DFT-r2SCAN run on low-density a-InGaZnO4 (ρ = 5.24 g/cm³), O atom (bonded to 3 In and 1 Zn; 3.21 Å from the defect) at an O vacancy holding two H (charge +2; as one H on metal and a hydroxyl; the missing O was bonded to 2 In and 1 Ga; nearest metals Ga at 1.8 Å, In at 2.3 Å, In at 2.4 Å, Ga at 3.2 Å and In at 3.4 Å) (remark: not checked against measurements; a learned potential made the glass; without the cell's charged background, about 0.2 eV higher per unit of positive charge; with the core hole its sign may differ) finished: initial-state O 1s binding energy relative to the average for oxygen in the defect-free film = 0.72 eV, ΔEB(O 1s, initial state) with respect to the same site in the defect-free cell = 0.26 eV